DFT-HSE06 predicts that Pt replacing Ni (Pt_Ni) in NiRb2Br4Cl2 (space group No. 139) (1 in 4) has a calculated largest spacing between adjacent energy levels near the Fermi level of 0.897 eV and a calculated occupied-unoccupied gap of 0.897 eV.
DFT-HSE06 predicts that intermetallic Zr2PdAu (space group No. 123) has an electronic density of states near the Fermi level (within about 0.4 eV) of 0.831 states/eV per atom.
r2SCAN+SOC gives a neutral Pt vacancy (site 1 of 3) in TaPt3S4Se4 (space group P3m1) (36-atom cell, from the pure elements) (remark: doubtful: it includes the strain energy of another functional's geometry) an energy of formation of 3.98 eV.
DFT-HSE06 predicts that the (010) surface plane of CdSnZnO3 (cadmium tin zinc oxide) (space group No. 11) (6.6 Å film) has a calculated energy gap of 1.87 eV.
BLYP gives the (100) surface plane of Zn4O3S (space group No. 121) (11.9 Å film) a VBM depth below vacuum of 4.00 eV.
DFT-PBEsol gives the (11-20) surface plane of intermetallic YScPd2Ga2 (space group No. 164) (6.6 Å film) a workfunction of 4.04 eV.
DFT-HSE06 predicts that RhAsS (space group No. 29) has a calculated Eg^dir of 2.349 eV.
SevenNet-0 (machine-learned potential) gives neutral antisite Ge on the Si sublattice (Ge_Si) in ordered Sn0.25Si0.25Ge0.5 (space group No. 26) (32-atom cell, from the pure elements) an energy of formation of 0.01 eV.
DFT-PBEsol gives the (100) surface plane of Al3GaBAs5 (space group No. 44) (7.7 Å film) a VBM depth below vacuum of 4.95 eV.
PBEsol+SOC predicts that SrV2O5 (strontium vanadium oxide) (space group No. 11) has a largest on-site spin moment of 0.901 μB and a maximum magnitude of the site-projected orbital moment of 0.019 μB.
SevenNet-0 (machine-learned potential) predicts that neutral antisite Ga on the Co sublattice (Ga_Co) in intermetallic Co2Ga3 (space group No. 164) (30-atom cell, Ga-rich) has an energy of formation of 0.02 eV.
DFT-PBEsol predicts that the (110) surface plane of ordered PbSe0.5Te0.5 (space group No. 10) (3.8 Å film) has a surface energy per unit area of 0.50 J/m².
DFT-r2SCAN gives the (11-20) surface of PdAuNiSn2 (space group P3m1) (8.7 Å film) a calculated energy gap of 0.00 eV.
HSE12 gives intermetallic La3TiBi5 (space group No. 193) (remark: doubtful) an electronic density of states near the Fermi level (within about 0.4 eV) of 0.230 states/eV per atom.
PET-MAD-S 1.6 (machine-learned potential) predicts that a neutral Cu vacancy (V_Cu) (site 2 of 2) in intermetallic Au2Cu (space group No. 189) (27-atom cell, Au-rich) has an energy of formation of 0.41 eV.
r2SCAN+SOC gives Ag replacing Pt (Ag_Pt) (next to 4 Mg and 8 Pt) in intermetallic MgPt3 (space group No. 65) (4.17% Ag) an electronic density of states near the Fermi level (within about 0.4 eV) of 0.606 states/eV per atom.
DFT-HSE06 gives Ge replacing Sn (Ge_Sn) in intermetallic Cu3Sn (space group No. 194) (1 in 6) an electronic density of states near the Fermi level (within about 0.4 eV) of 0.231 states/eV per atom.
DFT-r2SCAN gives P replacing Se (P_Se) (site 3 of 4) in SnTiS2Se2 (space group No. 156) (1 in 16) (remark: doubtful: it includes the strain energy of another functional's geometry) an energy of substitution of 1.66 eV.
DFT-PBEsol predicts that Zr6FeGa2 (space group P-62m) has a calculated energy gap of 0.00 eV.
DFT-r2SCAN gives the (010) surface of AlNbO4 (space group P21212) (7.4 Å film) a VBM depth below vacuum of 6.68 eV.
rev-vdW-DF2 predicts that Sr replacing K (Sr_K) in KGeTe3 (space group No. 2) (1 in 6) (remark: doubtful: it includes the strain energy of another functional's geometry) has an energy of substitution of -0.73 eV.
DFT-r2SCAN gives CsClF6 (space group R-3m) a formation energy from the elements of -1.30 eV atom⁻¹.
DFT-PBEsol gives the (010) surface plane of intermetallic Ta2Nb7 (space group No. 12) (7.0 Å film) a surface energy per unit area of 2.39 J/m².
DFT-r2SCAN predicts that the (100) surface plane of KCdAs (potassium cadmium arsenide) (space group No. 129) (6.8 Å film) has a surface energy per unit area of 0.48 J/m².
DFT (LDA) gives the (100) surface plane of ThCo2P2 (thorium cobalt phosphide) (space group No. 129) (8.0 Å film) a net magnetic moment μ of 0.00 μB/atom.
DFT-PBEsol predicts that Cu replacing Pt (Cu_Pt) in Ca3Pt6PdB2 (calcium platinum palladium boride) (space group No. 12) (1 in 18) has an electronic density of states near the Fermi level (within about 0.4 eV) of 0.255 states/eV per atom.
r2SCAN+SOC gives In replacing Ir (In_Ir) in intermetallic IrAl3 (space group No. 194) (12.5% In) an electronic density of states near the Fermi level (within about 0.4 eV) of 0.210 states/eV per atom.
DFT-r2SCAN predicts that Sc substituting for Ta in TaMn2Ga (space group P4/mmm) (1 in 8) has an electronic density of states near the Fermi level (within about 0.4 eV) of 0.653 states/eV per atom, a spin polarisation in the vicinity of the Fermi level of -5.00 %, a net μ_spin per cell of 28.11 μB and a largest on-site spin moment of 2.332 μB.
PET-OMat-S (machine-learned potential) predicts that the (010) surface plane of intermetallic Fe5Sn (space group No. 12) (8.2 Å film) has a surface energy per unit area of 1.82 J/m².
DFT (LDA) gives the (0001) surface of Ni3Au2In2 (space group R-3m) (13.3 Å film) an electronic density of states near the Fermi level (within about 0.2 eV) of 0.546 states/eV per atom.
HISS predicts that the (101) surface plane of intermetallic Fe2Pt5Ni3 (space group No. 123) (10.6 Å film) has a workfunction of 4.49 eV.
DFT-r2SCAN gives intermetallic CoNiAl6 (space group No. 160) a unit-cell edge length a of 2.766 Å, a cell parameter along the c axis of 52.01 Å, a density ρ of 4.041 g/cc, a mean nearest-neighbor separation of 2.615 Å and a smallest interatomic separation of 2.437 Å.